GaSe, sheet, +2% biaxial strain in its plane
functional: PBEsol
remark: without LO-TO splitting
maximum zone-center phonon frequency (no LO-TO splitting): 304 cm⁻¹

CdZn3O4 (space group P3m1), +4.5% uniaxial strain along [0001]
functional: LDA
lowest zone-center optical phonon frequency (negative if imaginary): 45.36 cm⁻¹

InAl2Bi3 (space group P3m1)
functional: PET-OMat-S (machine-learned potential)
G_Hill: 17.52 GPa
Young's modulus E in the Hill approximation: 45.03 GPa
elastic stiffness c11: 61.96 GPa
elastic stiffness c12: 23.58 GPa
elastic stiffness c13: 18.75 GPa
elastic stiffness c33: 68.15 GPa

B3LuMn4O10 (space group Cm, no. 8)
functional: PBE+U
highest spin magnetic moment among all atomic sites: 4.640 μ_B

ottemannite S3Sn2 (space group Pnma, no. 62), +1% equibiaxial strain in (010)
functional: r2SCAN
remark: doubtful
m_e*: 0.77 m_e

BiLi2NbO6 (space group R3, no. 146), -1.5% equibiaxial strain in (0001)
functional: PBEsol
E_strain: 4.501 meV/atom
half-trace of the in-plane stress tensor (compression negative): -3.713 GPa

IrAsI, sheet, -3% biaxial strain in its plane
functional: LDA
remark: doubtful
E_vac − E_F: 4.70 eV

Zr5CN4 (space group I4/m)
functional: LDA
formation enthalpy: -2.16 eV atom⁻¹

AuCo4GaS8 (space group F-43m, no. 216)
functional: PBE
remark: doubtful
average high-frequency dielectric constant: 21.08
n_∞ (orientational average): 4.591

CdHg2Te3 (space group C222, no. 21)
functional: LDA
atomic volume: 33.5 Å³/atom

ordered Hf0.25Zr0.75O2 (space group C222, no. 21), +1.5% equibiaxial strain in (100)
functional: MACE-MPA-0 (machine-learned potential)
E_strain: 3.582 meV/atom
half-trace of the in-plane stress tensor (compression negative): 2.561 GPa

NbO4Ti (space group I-4m2, no. 119)
functional: PBE
net magnetization: 0.11 μ_B/atom

BCr2Mo3 (space group P4_132, no. 213)
functional: PBE
lattice parameter a: 6.816 Å

fluorite CdF2 (space group Fm-3m, no. 225)
functional: GW (G₀W₀@PBE)
calculated E_gap: 5.57 eV
lab value: band gap 8.0 eV (cubic fluorite)

AuErNi4 (space group F-43m, no. 216)
functional: PBE
net magnetization: 0.67 μ_B/atom

Co2Mn3O5 (space group R-3m, no. 166)
functional: CHGNet 0.3.0 (machine-learned potential)
lowest zone-center optical phonon frequency (negative if imaginary): 58.81 cm⁻¹